First-principles data

tetragonal HgCdMgS3 (space group P-4m2)
functional: PET-OMAD-S (machine-learned potential)
C44: 24.13 GPa
VRH Poisson's ratio: 0.374
polycrystalline longitudinal sound velocity: 3.988 km s⁻¹
transverse wave speed cT in a polycrystalline solid: 1.791 km s⁻¹
elastic-constant Debye temperature TD: 208.1 K

TaVSn (space group Imma), on the lattice of TaVAl
functional: HSE06 hybrid DFT
density of states N(E) averaged over approximately EF ± 0.2 eV: 0.371 states/eV per atom

tetragonal Ga2CuHf (space group P4/mmm)
functional: PET-OMAD-S (machine-learned potential)
remark: without LO-TO splitting
ω_max(Γ): 210 cm⁻¹

tetragonal MoCs2Cl5 (space group P4/mmm)
functional: HISS
remark: not the ground state
total magnetic moment per atom: 0.38 μB per atom

tetragonal Si5CGe4 (space group I-4m2), at 12 GPa
functional: GFN1-xTB (tight binding)
remark: without LO-TO splitting
ω_max(Γ): 477 cm⁻¹

MgBeZn4Te6 (space group P3m1)
functional: LAK
average electron effective mass: 0.15 m_e

tetragonal Au4Pt (space group I4/m), biaxially strained by +1.5% in the (100) plane
functional: EAM (force field)
remark: without LO-TO splitting
ω_max(Γ): 128 cm⁻¹

trigonal Zn5MgS5Se (space group P3m1)
functional: PBEsol+D3
remark: doubtful: it includes the strain energy of another functional's geometry
E_form: -0.96 eV atom⁻¹